Computed values

HSE06 run on (110)-oriented Sc2Zr2Ag surface (space group I4/mmm), film thickness 6.7 Å finished: work function = 3.21 eV
optB88-vdW run on (110)-oriented AuZnGe surface (space group F-43m), film thickness 4.3 Å finished: work function = 4.47 eV
r²SCAN+rVV10 run on (110)-oriented Ga-III surface, film thickness 14.0 Å finished: work function = 4.43 eV; vs expt.: Ga (Cmce): work function = 4.32 eV (polycrystal, photoelectric effect)
HSE06 run on (11-20)-oriented La2RhPtP2 surface (space group P-6m2), film thickness 8.3 Å (remark: doubtful) finished: work function = 3.68 eV
r2SCAN run on (100)-oriented Pt8In surface (space group I4/mmm), film thickness 4.2 Å finished: work function = 5.21 eV
HISS run on (0001)-oriented VMo6 surface (space group R-3m), film thickness 18.8 Å finished: work function = 3.95 eV
PBEsol run on (10-10)-oriented TaWCo4 surface (space group P-3m1), film thickness 4.0 Å finished: work function = 4.34 eV
HSE06 run on (101)-oriented HfVAu4 surface (space group P4/mmm), film thickness 9.6 Å finished: work function = 4.76 eV
r2SCAN run on ZnSnSbBi (space group R3m), (11-20) surface, 6.8 Å film finished: work function = 4.82 eV
PBEsol run on Rb2PdSe2 (space group Immm), (100) surface, 5.7 Å film (remark: doubtful) finished: work function = 3.06 eV
r2SCAN run on (010)-oriented TiMo surface (space group Pmmn), film thickness 4.7 Å finished: work function = 3.58 eV
PBEsol run on (110)-oriented WPtNi surface (space group I4mm), film thickness 3.8 Å finished: work function = 4.90 eV